Calculated properties

We ran HSE06+D3(BJ) on Sn3GeS2Se6 (space group P3m1) and found that its volume per atom is 23 Å^3/atom. When Ba2SrAl2MoO9 (space group P-3m1) is calculated with PBEsol, the volume per atom is 12 Å^3/atom. When Cs2LuAgBr6 (space group Fm-3m) is calculated with HSE06, the volume per atom is 36 Å^3/atom. When NbAuAg (space group Cmme) is calculated with SevenNet-0 (machine-learned potential) (remark: doubtful: it relaxed to a cell whose proportions differ from the given one's by over 8%), the volume per atom is 18 Å^3/atom. When Pt2Zn2Ga (space group P-3m1) is calculated with r2SCAN+SOC, the volume per atom is 16 Å^3/atom. When InAlGa2As4 (space group Amm2) is calculated with HSE06, the volume per atom is 24 Å^3/atom. When ZrRuFeGe (space group F-43m) is calculated with r²SCAN, the volume per atom is 14 Å^3/atom. We ran Stillinger-Weber (force field) on HgZn3Se4 (space group P-43m) and found that its volume per atom is 24 Å^3/atom.